Simulation summary

hexagonal CdTe by revPBE+D3 => G_VRH 10.22 GPa, VRH-averaged elastic modulus E 28.21 GPa, elastic stiffness c11 53.03 GPa, elastic stiffness c12 35.15 GPa, elastic stiffness c13 28.64 GPa; vs observed: CdTe (F-43m): shear modulus 14.2 GPa, Young's modulus 37.3 GPa
tetragonal Sr4Bi2O (space group I4/mmm, tetragonal) by DFT-PBEsol => calculated min. direct gap 0.876 eV
monoclinic YSc3InN5 (space group Cm, monoclinic) by DFT-PBEsol => calculated min. direct gap 1.230 eV
hexagonal ordered GaTe0.5S0.5 (space group P-6m2, hexagonal), -1.5% equibiaxial strain in (0001) by PBE+D3(BJ) (remark: without LO-TO splitting) => highest-frequency Γ mode without LO–TO splitting 319 1/cm
monoclinic Ta2NbC3 (space group C2/m, monoclinic), Immm-ordered by PET-OMat-S (machine-learned potential) => cell volume per atom 11.3 Å³ per atom
monoclinic Ag2PbSnS4 (space group C2/m, monoclinic) by PET-OMat-S (machine-learned potential) => lowest zone-center optical phonon frequency (negative if imaginary) 57.21 1/cm
HfTi3S8 (space group Cm) by GFN1-xTB (tight binding) (remark: doubtful: it relaxed to a cell whose proportions differ from the given one's by over 8%) => hole effective mass mh* harmonically averaged over directions 0.455 mₑ
trigonal Al3PAs2 (space group P3m1, trigonal), at 2 GPa by SevenNet-l3i5 (machine-learned potential) => cell volume per atom 21.9 Å³ per atom